DFT results

* (001)-oriented MnSe₂O₅ surface [No. 15], 5.1 Å film: LDA (remark: doubtful: it includes the strain energy of another functional's geometry) surface formation energy 0.37 J/m^2
* Nb₅Se₄ (niobium selenide) [No. 87], platinum atom occupying a niobium lattice site (12-fold site), 6.67% Pt: MS0 density of states N(E) averaged over approximately EF ± 0.4 eV 0.499 states/eV per atom
* FeSbSe [P21/c], (001) surface, 11.3 Å film: r²SCAN+rVV10 magnetic moment 0.57 μB per atom
* HfMoN [P4/nmm], Se substituting for N, 1 in 8: r²SCAN cell parameter a 3.237 Å, cell parameter along the c axis 7.906 Å, doped-site bond distance d_avg, averaged over the 6 nearest neighbours 2.475 Å, atomic volume change ΔΩ/Ω0 5.103 %
* (110)-oriented dizinc stannate surface [No. 65], 4.8 Å film: SCAN+rVV10 (remark: doubtful: it includes the strain energy of another functional's geometry) surface formation energy 0.73 J/m^2
* Sc2CrSbO8 [Cmmm]: N12 calculated largest gap near EF 0.368 eV, calculated gap between the highest occupied and lowest unoccupied levels 0.368 eV
* MoFe4 [I4/mmm], (001) surface, 14.5 Å film: PBEsol+DMFT calculated electronic band gap 0.00 eV
* Cd5ZnS3Se3 [P3m1], neutral Cd vacancy (site 1 of 5), 36-atom cell: PBEsol (remark: doubtful) calculated largest gap near EF 0.612 eV
* BaSr₃Pd₄Te₄ (barium strontium palladium telluride) [No. 5]: r²SCAN harmonic average of the effective mass of holes over crystal directions 0.421 m_e, BaPdTe–SrPdTe mixing energy (I41md endmembers as reference) 4.976 meV atom⁻¹
* MgHf2S4 [C2/m], (001) surface, 11.0 Å film: mBEEF work function Φ 4.99 eV
* Sc₃NiZn₂ intermetallic [No. 123], (110) facet, 9.1 Å film: r²SCAN density of states N(E) averaged over approximately EF ± 0.2 eV 0.791 states/eV per atom
* KRhF₆ (potassium rhodium fluoride) [No. 148], (11-20) facet, 7.5 Å film: r²SCAN calculated electronic band gap 0.32 eV
* δ-WN [P-6m2], Y substituting for W, 1 in 18: r²SCAN (remark: doubtful: the cells may differ in a second way, such as a distortion that only some of them made, so their differences needn't come from the stated change) energy of substitution -3.32 eV
* WCoNi₂ intermetallic [No. 139], copper atom occupying a nickel lattice site, 1 in 18: OFR2 (remark: doubtful: it includes the strain energy of another functional's geometry) energy of substitution 0.55 eV
* Sc₂HfRu₃ intermetallic [No. 164], nickel atom occupying a ruthenium lattice site (next to 1 Hf and 7 Sc), 1 in 18: HSE06 density of states N(E) averaged over approximately EF ± 0.4 eV 0.397 states/eV per atom
* TiV₃ intermetallic [No. 129], (100) facet, 8.9 Å film: r²SCAN+rVV10 density of states N(E) averaged over approximately EF ± 0.2 eV 1.216 states/eV per atom
* TlInCl₆ (thallium indium chloride) [No. 5]: DD-r²SCANH calculated electronic band gap 5.01 eV
* Cs₂PdSb₂ (cesium palladium antimonide) [No. 15], gold atom occupying a palladium lattice site, 1 in 6: MACE-MPA-0 (machine-learned potential) energy of substitution 0.33 eV
* CoCuAl₅ intermetallic [No. 160], (11-20) facet, 5.6 Å film: PBEsol surface formation energy 1.42 J/m^2
* In3Al2P3Sb2 [Cm], (010) surface, 8.4 Å film: vdW-DF2 ionisation energy 5.43 eV
* Sr₅SnSe₆ (strontium tin selenide) [No. 12]: r²SCAN shortest nearest-neighbor distance 3.094 Å
* Ba₄In₂O (barium indium oxide) [No. 141], (001) facet, 22.8 Å film: HISS (remark: doubtful: it includes the strain energy of another functional's geometry) surface formation energy 0.57 J/m^2
* Ca3ZnAl3Sn2 [P31m], Sb substituting for Sn, 1 in 12: HISS density of states N(E) averaged over approximately EF ± 0.4 eV 0.271 states/eV per atom
* β-mercuric sulfide [No. 216], antimony atom occupying a sulfur lattice site, 1 in 16: PET-OMat-S (machine-learned potential) energy of substitution 1.19 eV
* Ti₅Ru₆As (titanium ruthenium arsenide) [No. 71]: PBEsol formation enthalpy -0.69 eV/atom
* V₄MoRh₅ intermetallic [No. 123], titanium atom occupying a vanadium lattice site (site 1 of 2), 12.5% Ti: AM05 density of states N(E) averaged over approximately EF ± 0.4 eV 1.061 states/eV per atom
* CuNiO₂ (copper nickel oxide) [No. 12]: r²SCAN cell parameter a 5.046 Å, b-axis length 2.913 Å, cell parameter along the c axis 5.873 Å, volumetric mass density 6.194 g cm⁻³, average nearest-neighbour interatomic distance 1.849 Å, average nearest-neighbor distance around Cu (CN = 2) 1.813 Å
* ZrMoSi (zirconium molybdenum silicide) [No. 62], (001) facet, 8.2 Å film: optB88-vdW work function Φ 4.37 eV
* Ruddlesden–Popper Sr₃Ti₂O₇ [No. 139], zirconium atom occupying a titanium lattice site, 1 in 8: r²SCAN energy of substitution -0.10 eV
* PdNb2S6 [C2/m], neutral H interstitial, 27-atom cell: rVV10 density of states N(E) averaged over approximately EF ± 0.4 eV 0.195 states/eV per atom
* Pd2NiSn4 [R-3m], (10-11) surface, 7.2 Å film: PBEsol density of states N(E) averaged over approximately EF ± 0.2 eV 0.448 states/eV per atom
* CdZn₄S₂Se₃ [No. 160]: r²SCAN mean atomic volume 22.6 A^3/atom